{"compound": "clean Ru(0001) vs. amorphous SiO₂ with 4.1 OH/nm²", "system": "initial uptake of tricarbonyl(trimethylenemethane)ruthenium after the inhibitor N,N-dimethylaniline (100 Pa; a full layer wherever it stays), p_precursor = 10 Pa", "method": "transition-state theory on r2SCAN+rVV10 (no better than guessing on published processes)", "remark": "this method missed its lab check on sticking probabilities; first steps on ideal surfaces, not a film's selectivity; one patch of a glass that a learned potential made; the limits are for a further step that takes 1 s or no time; the reference surface relaxed to a lower form; the slab has a lower form; this approach missed its lab check on selectivity; uptake on Ru(0001) is rough", "lower limit of log10 of the uptake rate on Ru(0001) over that on SiO2 (250 °C)": -4.0, "lower limit of log10 of the uptake rate on Ru(0001) over that on SiO2 (350 °C)": -3.3, "upper limit of log10 of the uptake rate on Ru(0001) over that on SiO2 (250 °C)": -2.5, "upper limit of log10 of the uptake rate on Ru(0001) over that on SiO2 (350 °C)": 0.0}